Compound, Space group, Functional, Remark, Result, expt.
orthorhombic Gd2ThSiO4N2, #36, HSE06 hybrid DFT, the magnetic order is undecided, maximum atomic magnetic moment μ_max 6.87 Bohr magnetons; magnetic polarization J 0.00 T; energy by which FM order is favored over the best competing order 0.0 meV per magnetic atom, -
Pb7TcS24, Cm, r²SCAN+rVV10, the magnetic order is undecided, maximum atomic magnetic moment μ_max 1.85 Bohr magnetons; magnetic polarization J 0.04 T; energy by which FM order is favored over the best competing order -4 meV per magnetic atom, -
monoclinic Mg2CrV6O12, #9, HSE06 hybrid DFT, -, maximum atomic magnetic moment μ_max 3.01 Bohr magnetons; magnetic polarization J 0.00 T, -
trigonal Pd15B2, #143, r2SCAN meta-GGA, the magnetic order is undecided, maximum atomic magnetic moment μ_max 0.32 Bohr magnetons; magnetic polarization J 0.09 T; magnitude of the spin polarization at the Fermi level 53 %; energy by which FM order is favored over the best competing order 0.0 meV per magnetic atom, -
rock salt MnO, #225, r2SCAN meta-GGA, -, maximum atomic magnetic moment μ_max 4.18 Bohr magnetons; magnetic polarization J 0.00 T; energy by which FM order is favored over the best competing order -117 meV per magnetic atom, "ordered moment = 5 μB (for Mn, neutron diffraction)"
orthorhombic Fe8AuB8, #59, r2SCAN meta-GGA, the magnetic order is undecided, maximum atomic magnetic moment μ_max 2.06 Bohr magnetons; magnetic polarization J 1.24 T; magnitude of the spin polarization at the Fermi level 46 %; energy by which FM order is favored over the best competing order 1 meV per magnetic atom, -
Sr5Ru8O24(O2)2, P-1, r2SCAN meta-GGA, -, maximum atomic magnetic moment μ_max 1.41 Bohr magnetons; magnetic polarization J 0.00 T; energy by which FM order is favored over the best competing order -199 meV per magnetic atom, -
rhombohedral SrCe2O4, #166, r2SCAN meta-GGA, -, maximum atomic magnetic moment μ_max 0.89 Bohr magnetons; magnetic polarization J 0.00 T; energy by which FM order is favored over the best competing order -3 meV per magnetic atom, -
orthorhombic TaCoNi2, #38, r2SCAN meta-GGA, -, maximum atomic magnetic moment μ_max 0.67 Bohr magnetons; magnetic polarization J 0.00 T; magnitude of the spin polarization at the Fermi level 0.00 %; energy by which FM order is favored over the best competing order -7 meV per magnetic atom, -
trigonal Li2PaI6, #163, r²SCAN+rVV10, the magnetic order is undecided, maximum atomic magnetic moment μ_max 1.04 Bohr magnetons; magnetic polarization J 0.00 T; energy by which FM order is favored over the best competing order 0.0 meV per magnetic atom, -
Al24SnGe4TcO48, C2/m, r2SCAN meta-GGA, the magnetic order is undecided, maximum atomic magnetic moment μ_max 1.68 Bohr magnetons; magnetic polarization J 0.04 T; energy by which FM order is favored over the best competing order 0.0 meV per magnetic atom, -
hexagonal ZrMn6AlSn5, #187, r2SCAN meta-GGA, -, maximum atomic magnetic moment μ_max 3.52 Bohr magnetons; magnetic polarization J 0.00 T; magnitude of the spin polarization at the Fermi level 0.00 %; energy by which FM order is favored over the best competing order -25 meV per magnetic atom, -